Simulation summary

According to DFT-PBEsol, strontium aluminum zirconium oxide (SrAl2ZrO6) [P4/mmm] has a V/N of 10.1 Å^3/atom.
At the DFT-PBE level, Ag3CuIn2Sn2 [Pm] shows a calculated VBM–CBM gap of 0.00 eV.
At the SevenNet-0 (machine-learned potential) level, TiIr3O8 [P2/m] shows a Voigt–Reuss–Hill shear modulus of 67.68 GPa and a Young's modulus (Voigt–Reuss–Hill average) of 185.7 GPa.
At the SevenNet-0 (machine-learned potential) level, hafnium tungsten vanadium nitride (HfW2VN2) [P4mm] shows a Voigt–Reuss–Hill shear modulus of 92.53 GPa, a Young's modulus (Voigt–Reuss–Hill average) of 251.4 GPa, a C11 of 394.0 GPa, a C12 of 274.8 GPa, a C13 of 206.6 GPa and a C33 of 506.9 GPa.
At the DFT-PBE level, monoclinic potassium hexachlorotellurate (remark: doubtful: it includes the strain energy of another functional's geometry) shows an E_f of -1.31 eV per atom.
At the PBE+D3(BJ) level, Ge2MgO6Zn [R3] (ε_[11-20] = -2.4%, uniaxial) shows a V/N of 10.1 Å^3/atom.
At the PBEsol+SOC level, tetragonal tungsten disilicide [I4/mmm] (remark: doubtful: it includes the strain energy of another functional's geometry) shows a structural energy difference relative to the P6222 form of -71.31 meV per atom.
At the DFT-PBEsol level, CaCu5-type YCu5 [P6/mmm] (-0.5% biaxial strain in the (0001) plane) (remark: doubtful: the average over energy may be far from the value at the Fermi level itself, and can even change the other way) shows a DOS within ~0.2 eV of EF of 0.545 states/eV per atom.
At the DFT-PBEsol level, Zn2C [Pnnm] shows an E_f of 0.63 eV per atom.
According to DFT (LDA), iron aluminum hydride (Fe3AlH) [Pm-3m] has a magnetization M of 1.23 μ_B/atom.
At the DFT-r2SCAN level, AsIn2P [P-4m2] shows a calculated VBM–CBM gap of 0.52 eV.
According to DFT-PBE, a sheet of LaLuGeI2 (+2.4% biaxial strain in its plane) (remark: doubtful) has an ionization potential (IP) of 4.64 eV.
At the HSE06@PBE level, Ge7C5 [R3] shows a calculated minimum direct energy gap of 1.431 eV.
At the PBE+D3(BJ) level, W2MoNbS8 [P-6m2] shows a V/N of 17.6 Å^3/atom.
At the DFT-r2SCAN level, C2Hf3N2Zr [I4/mmm] (-2.25% biaxial strain parallel to (001)) shows a relative change in the (001) interplanar spacing of 0.966 %.
According to HSEsol, a sheet of ZrSe2 (on the lattice of VSe2) (remark: doubtful: this k-mesh is coarse for a metal) has an electron work function of 5.30 eV.